Computed values

r2SCAN meta-GGA predicts that K2Mn3S4 in P2/c has a modulus of elasticity in shear of 14.8 GPa, a Young modulus of 38.1 GPa, a ν of 0.28, a calculated density of 2.92 g/cm3, a B of 29.3 GPa and an AU of 0.92. In experiments on K2Mn3S4 (orthorhombic), the density is 2.85 g/cm³ (single crystal, pycnometry).
r2SCAN meta-GGA predicts that Ba8RhAu3 in C222 has a modulus of elasticity in shear of 7.7 GPa, a Young modulus of 19.6 GPa, a ν of 0.27, a calculated density of 5.16 g/cm3, a B of 13.8 GPa and an AU of 0.19.
r2SCAN meta-GGA predicts that hexagonal Zr₅NiPb₃ in P6₃/mcm, #193 has a modulus of elasticity in shear of 60.7 GPa, a Young modulus of 153 GPa, a ν of 0.26, a calculated density of 9.63 g/cm3, a B of 108 GPa and an AU of 0.03.
r2SCAN+rVV10 predicts that orthorhombic BaCeS₃ in Pnma, #62 has a modulus of elasticity in shear of 23.4 GPa, a Young modulus of 62.0 GPa, a ν of 0.33, a calculated density of 4.39 g/cm3, a B of 59.5 GPa and an AU of 0.53.
r2SCAN+rVV10 gives tetragonal Sr₄AlSb₄ in P4₂/nmc, #137 a modulus of elasticity in shear of 17.3 GPa, a Young modulus of 45.0 GPa, a ν of 0.30, a calculated density of 4.59 g/cm3, a B of 37.9 GPa and an AU of 0.93.
r2SCAN meta-GGA gives NaSr4Sb3O12 in P21/c a modulus of elasticity in shear of 66.9 GPa, a Young modulus of 170 GPa, a ν of 0.27, a calculated density of 5.78 g/cm3, a B of 124 GPa and an AU of 0.05. Experimentally, NaSr4Sb3O12 (cubic) has a density of 5.52 g/cm³.
r2SCAN meta-GGA gives tetragonal ordered Ca₂Mg₀.₅Zn₀.₅ in P4/mmm, #123 a modulus of elasticity in shear of 16.1 GPa, a Young modulus of 39.7 GPa, a ν of 0.23, a calculated density of 2.11 g/cm3, a B of 24.5 GPa and an AU of 0.59.
r2SCAN meta-GGA predicts that hexagonal YZnSi in P6̄m2, #187 has a modulus of elasticity in shear of 71.9 GPa, a Young modulus of 171 GPa, a ν of 0.19, a calculated density of 5.15 g/cm3, a B of 90.1 GPa and an AU of 0.12.
r2SCAN meta-GGA gives tetragonal Nb₂VAu in P4/mmm, #123 a modulus of elasticity in shear of 36.0 GPa, a Young modulus of 102 GPa, a ν of 0.41, a calculated density of 10.8 g/cm3, a B of 185 GPa and an AU of 0.49.
r2SCAN meta-GGA gives orthorhombic Ca₃GaSi₃ in Imm2, #44 a modulus of elasticity in shear of 42.5 GPa, a Young modulus of 103 GPa, a ν of 0.21, a calculated density of 2.84 g/cm3, a B of 57.7 GPa and an AU of 0.19.
r2SCAN+rVV10 predicts that monoclinic InSb₂S₄F in C2/m, #12 has a modulus of elasticity in shear of 18.8 GPa, a Young modulus of 46.8 GPa, a ν of 0.25, a calculated density of 4.61 g/cm3, a B of 24.6 GPa and an AU of 3.3.
r2SCAN+U predicts that cubic ScMoF₆ in Fm3̄m, #225 has a modulus of elasticity in shear of 39.2 GPa, a Young modulus of 104 GPa, a ν of 0.33, a calculated density of 3.14 g/cm3, a B of 101 GPa and an AU of 8.8.
r2SCAN+U predicts that monoclinic ZnNiAs₂O₇ in P2₁/c, #14 has a modulus of elasticity in shear of 44.4 GPa, a Young modulus of 118 GPa, a ν of 0.33, a calculated density of 4.82 g/cm3, a B of 109 GPa and an AU of 0.50.
r2SCAN meta-GGA predicts that stannite-type Ag₂FeSnS₄ has a modulus of elasticity in shear of 17.2 GPa, a Young modulus of 47.2 GPa, a ν of 0.37, a calculated density of 4.71 g/cm3, a B of 61.1 GPa and an AU of 1.1. As measured, it has a density of 4.77 g/cm³ (hocartite, tetragonal).
r2SCAN meta-GGA predicts that rhombohedral YAuAl₄Ge₂ in R3̄m, #166 has a modulus of elasticity in shear of 55.0 GPa, a Young modulus of 137 GPa, a ν of 0.25, a calculated density of 5.66 g/cm3, a B of 91.6 GPa and an AU of 0.23.
r2SCAN meta-GGA predicts that tetragonal MgHfIn₂ in P4/mmm, #123 has a modulus of elasticity in shear of 50.5 GPa, a Young modulus of 126 GPa, a ν of 0.24, a calculated density of 8.49 g/cm3, a B of 81.8 GPa and an AU of 0.02.